According to DFT (LDA), the (100) polar orthorhombic zirconia surface (5.3 Å film) has an electron affinity of 4.09 eV. In experiments on ZrO2 (phase not stated), the electron affinity is 2.4 eV.
At the PBE0@PBE level, the (100) surface of Ga4AlP5 (Imm2) (5.8 Å film) shows an electron affinity of 4.47 eV.
At the optB86b-vdW level, a 2D sheet of rhombohedral Ga1 In1 S1 Se1 (R3m) (1 layer) (remark: doubtful) shows an electron affinity of 4.20 eV.
At the PBE0@PBE level, a 2D sheet of β-lead(II) oxide (3 layers) shows an electron affinity of 2.01 eV.
At the DFT-r2SCAN level, the (11-20) surface of MgZnSSe (R3m) (4.0 Å film) shows an electron affinity of 3.02 eV.
At the DFT-r2SCAN level, the (110) surface of vacancy-ordered double perovskite Cs2PtBr6 (Fm-3m) (7.5 Å film) shows an electron affinity of 4.78 eV.
At the HSE06@PBE level, the (110) zinc-blende aluminum arsenide surface (F-43m) (4.1 Å film) shows an electron affinity of 3.41 eV. When AlAs (F-43m) is measured, the electron affinity is 3.5 eV (approximate value).
At the DFT-PBEsol level, the (100) tetragonal ordered In0.8Al0.2As surface (I-4m2) (6.4 Å film) shows an electron affinity of 4.70 eV.
According to DFT-PBEsol, the (110) anatase titanium dioxide surface (6.7 Å film) has an electron affinity of 4.35 eV. Measurements on TiO2 (anatase, I41/amd) find an electron affinity of 4.1 eV (conduction band minimum relative to vacuum).
At the DFT (LDA) level, a sheet of GeBiSbTe4 (remark: doubtful) shows an electron affinity of 4.99 eV.
At the optB88-vdW level, the (10-10) trigonal Al1 Ga3 In2 N6 surface (P31m) (4.9 Å film) shows an electron affinity of 4.53 eV.
According to rVV10, the (010) surface of In2GaAsSb2 (Imm2) (20.2 Å film) has an electron affinity of 4.59 eV.
According to PBE+D3(BJ), a 2D sheet of rhombohedral chromium silicon telluride (CrSiTe3) (R-3) (2 layers) has an electron affinity of 4.49 eV.
According to DFT-PBE, the (010) monoclinic ordered GeS0.5Te0.5 surface (Cm) (16.1 Å film) has an electron affinity of 4.02 eV.
At the PBEsol+U level, the (010) orthorhombic ordered Cd0.5Zn0.5Se surface (Pmc2_1) (21.6 Å film) shows an electron affinity of 4.51 eV.
According to DFT-r2SCAN, a (110)-oriented film of indium antimonide (InSb) (about 9 Å thick) has an electron affinity of 3.84 eV.
According to DFT-PBE, the (11-20) rhombohedral ordered Mg0.5Zn0.5O surface (R-3m) (7.5 Å film) has an electron affinity of 3.96 eV.
According to PW91, the (010) surface of GaAlS3 (Cc) (12.8 Å film) has an electron affinity of 4.15 eV.
According to DFT (LDA), a 2D sheet of orthorhombic thallium iodide (2 layers) has an electron affinity of 3.22 eV. When TlI (Cmcm) is measured, the electron affinity is 3 eV.
At the DFT-PBEsol level, the (010) monoclinic Hf1 N2 O2 W1 surface (Pc) (5.0 Å film) shows an electron affinity of 5.04 eV.
According to DFT-r2SCAN, a (10-10) film of MgCd2Zn3O6 (about 10 Å thick ({11-20} on the underlying hexagonal axes), with Cu for the outermost Cd) has an electron affinity of 5.21 eV.
At the HSE06@PBE level, the (11-20) trigonal Ba1 Na2 S2 surface (P-3m1) (11.4 Å film) shows an electron affinity of 1.78 eV.
At the HSE06@PBE level, a 2D sheet of trigonal S1 Se1 W1 (P-3m1) (3 layers) (remark: doubtful) shows an electron affinity of 4.01 eV.
According to PBE+D4, the (11-20) rhombohedral Br1 K1 O3 surface (R3m) (11.8 Å film) has an electron affinity of 2.73 eV.